1. the gas-phase reaction Ru(C6H6)(tmm) → Ru(C6H6) + tmm, tmm: trimethylenemethane: ωB97M-V//PBE0-D3(BJ) (remark: not checked against measurements; unsure, as CCSD(T) disagrees; a species has a lower, rearranged form) enthalpy of reaction at 298 K 472.1 kJ/mol
2. the gas-phase ligand exchange Mo(CH2CHCH2)Cp(CO)2 + AlCl3 → Mo(CH2CHCH2)Cl(CO)2 + AlCpCl2: PBE0-D3(BJ)//ωB97X-D3(BJ) (remark: not checked against measurements) ΔH_rxn at 298 K 154.8 kJ/mol
3. gas-phase ligand exchange InCp + Al(CH3)3 → In(CH3) + Al(CH3)2Cp: ωB97M-V//ωB97X-D3(BJ) (remark: not checked against measurements) ΔH_rxn at 298 K 99.7 kJ/mol, Gibbs free energy change for the reaction at 100 °C and 1 bar 97.0 kJ/mol, Gibbs free energy change for the reaction at 200 °C and 1 bar 96.3 kJ/mol, Gibbs free energy change for the reaction at 300 °C and 1 bar 95.5 kJ/mol, Gibbs free energy change for the reaction at 400 °C and 1 bar 94.8 kJ/mol
4. gas-phase formation of RhI(PF3)2 and HCl from RhCl(PF3)2 and HI by protonolysis: PBE0-D3(BJ)//ωB97X-D3(BJ) (remark: the same calculation in ωB97M-V missed its lab check on transition metals' reaction enthalpies) ΔH_rxn at 298 K -36.7 kJ/mol
5. gas-phase reaction HfEtCl3 → HfHCl3 + C2H4: ωB97M-V//PBE0-D3(BJ) (remark: not checked against measurements) enthalpy of reaction at 298 K 135.9 kJ/mol, ΔG_rxn at 298 K and 1 bar 94 kJ/mol, ΔG_rxn at 500 K and 1 bar 64 kJ/mol, ΔG_rxn at 700 K and 1 bar 34 kJ/mol
6. gas-phase reaction EtCpH → EtCp + H, EtCpH: 1-ethylcyclopentadiene: PBE0-D3(BJ) (remark: not checked against measurements) enthalpy of reaction at 298 K 323.5 kJ/mol, ΔrS(298 K, 1 bar) 121 J/(mol K)
7. gas-phase reaction Zn(C2H5)(acac) → Zn(C2H5)(CH3) + CH3C(O)CHCO, acac: acetylacetonate: r2SCAN+rVV10//PBE0-D3(BJ) (remark: not checked against measurements) enthalpy of reaction at 298 K 228.6 kJ/mol
8. the gas-phase reaction Hf(NEtMe)4 + HF → HfF(NEtMe)3 + HNEtMe: r2SCAN-D4//PBE0-D3(BJ) (remark: not checked against measurements) enthalpy of reaction at 298 K -133.0 kJ/mol
9. the gas-phase reaction GeCl3(NEtMe) → GeHCl3 + MeN=CHMe: ωB97M-V//PBE0-D3(BJ) (remark: not checked against measurements) enthalpy of reaction at 298 K 98.1 kJ/mol, ΔG_rxn at 298 K and 1 bar 49 kJ/mol, ΔG_rxn at 500 K and 1 bar 13 kJ/mol, ΔG_rxn at 700 K and 1 bar -23 kJ/mol
10. gas-phase reaction HfCpCl3 + SiF(OH)(OSiH3)2 → Hf(OSiF(OSiH3)2)Cl3 + CpH, second reactant: a molecular model of a silanol beside a fluoride; surface modeled: silica: PBE0-D3(BJ)//ωB97X-D3(BJ) (remark: not checked against measurements) ΔH_rxn at 298 K 11.7 kJ/mol
11. the gas-phase oxidative addition Co(CO)2(NO) + HCl → CoHCl(CO)2(NO): ωB97M-V//ωB97X-D3(BJ) (remark: this method missed its lab check on transition metals' reaction enthalpies; spin-contaminated; the path may end in a higher isomer of the product) ΔH_rxn at 298 K -22.0 kJ/mol, Gibbs free energy change for the reaction at 100 °C and 1 bar 32.8 kJ/mol, Gibbs free energy change for the reaction at 200 °C and 1 bar 47.9 kJ/mol, Gibbs free energy change for the reaction at 300 °C and 1 bar 63.1 kJ/mol, Gibbs free energy change for the reaction at 400 °C and 1 bar 78.2 kJ/mol
12. gas-phase reaction ZnH(NEt2) → ZnH(NHEt) + C2H4: PBE0-D3(BJ) (remark: not checked against measurements) enthalpy of reaction at 298 K 95.6 kJ/mol, entropy change of the reaction at 298 K and 1 bar 170 J/(mol K)